CaNi₂Ge₂ [I4/mmm, no. 139] by r2SCAN meta-GGA -> reflectance (633 nm) 44 %